DFT results

| Compound | Symmetry | Functional | net magnetization [μB/atom] |
|---|---|---|---|
| Y-Rh-Bi compound YRh3Bi2 | P6/mmm, hexagonal | rev-vdW-DF2 | 0.00 |
| perovskite-type RbTaO3 | - | r2SCAN | 0.00 |
| barium oxide (Ba15O14) | P-3m1, trigonal | optB86b-vdW | 0.00 |
| rock-salt GeS | - | r2SCAN | 0.00 |
| Sc3TeS | P21/m, monoclinic | r2SCAN | 0.00 |
| K2Cd6Te7 | P42nm | r2SCAN+rVV10 | 0.00 |
| La-Ir-Cd-Bi compound LaIr2CdBi2 | P-4m2, tetragonal | r2SCAN+rVV10 | 0.00 |
| sodium indium selenide (Na5InSe4) | Pbca, orthorhombic | r2SCAN+rVV10 | 0.00 |
| cesium beryllium tin telluride (Cs2BeSnTe4) | Fddd, orthorhombic | r2SCAN+rVV10 | 0.00 |
| Hf4Zr6Co9AuSn2Bi8 | P-4, tetragonal | r2SCAN | 0.00 |
| BaSeO3 | Cc | r2SCAN | 0.00 |
| cadmium manganese aluminum fluoride (CdMnAlF7) | P21/m, monoclinic | r2SCAN+U | 0.00 |